DFT results

formula	space group	functional	result
Cs2PdI2Br4	I4/mmm	r2SCAN+rVV10	theoretical derivative of the energy gap with respect to ln V 3.63 eV; pressure coefficient of the energy gap (dE_g/dp) -239.5 meV per GPa; theoretical change in the minimum direct gap per unit volumetric strain 2.55 eV
ScAlO3	R3c, no. 161	r2SCAN	theoretical derivative of the energy gap with respect to ln V -1.01 eV; pressure coefficient of the energy gap (dE_g/dp) 5.4 meV per GPa; theoretical change in the minimum direct gap per unit volumetric strain -2.13 eV
beta-Li3N	P63/mmc	r2SCAN	theoretical derivative of the energy gap with respect to ln V -0.05 eV; pressure coefficient of the energy gap (dE_g/dp) 0.7 meV per GPa; theoretical change in the minimum direct gap per unit volumetric strain -0.39 eV
rhombohedral Pb2ScNbO6	R3, no. 146	r2SCAN+rVV10	theoretical derivative of the energy gap with respect to ln V 4.60 eV; pressure coefficient of the energy gap (dE_g/dp) -39.2 meV per GPa